Computed values

According to DFT-r2SCAN, the beta-GaCo(110) surface has a γ_surf of 1.6 J/m2. According to DFT-r2SCAN, the LaLiSe2(10-14) surface in R-3m has a γ_surf of 0.4 J/m2. At the r²SCAN+rVV10 level, the AlFeCuAgTe4(011) surface in Pmm2 (remark: may be polar) shows a γ_surf of 0.5 J/m2. At the r²SCAN+rVV10 level, the Na6Cd2O8(0001) surface in P3m1 (remark: may be polar) shows a γ_surf of 0.6 J/m2. At the DFT-r2SCAN level, the BaCsAs(110) surface in F-43m shows a γ_surf of 0.2 J/m2. According to DFT-r2SCAN, the (101) surface of Bi2O3 in P-421c has a γ_surf of 0.4 J/m2. According to DFT-PBEsol, the (112) surface of CrFeB2 in Pmc21 has a γ_surf of 3.2 J/m2. According to DFT-r2SCAN, the AgCaF4(100) surface in I4/mcm has a γ_surf of 0.6 J/m2.